HfTiSe4 in P-3m1, on the lattice of HfTiS4
functional: PBE+D3(BJ)
electronic DOS in a window of about ±0.2 eV centered on the Fermi energy: 0.245 states/eV per atom
VRH shear modulus G: 46.15 GPa
Young's modulus (Voigt–Reuss–Hill average): 114.8 GPa
elastic stiffness coefficient c11: 145.3 GPa
elastic stiffness coefficient c12: 36.40 GPa
elastic stiffness coefficient c13: 42.67 GPa

Mg3MnO4 in C2/m, +1.5% axial strain along [001] at fixed cross-section
functional: PBEsol
maximum site-projected spin moment: 4.055 μB
strain energy: 2.048 meV/atom
stress along the uniaxial loading direction (positive for tension): 4.439 GPa

wurtzite gallium nitride, biaxial ε∥ = +2%, (0001) plane
functional: PBEsol
out-of-plane strain ε⊥ for the (0001) orientation: -0.950 %

SnGeSb4Te8, sheet, +0.8% uniaxial strain in its plane, at right angles to a shortest lattice vector
functional: PBE+D3(BJ)
remark: doubtful
electron affinity (EA): 4.7 eV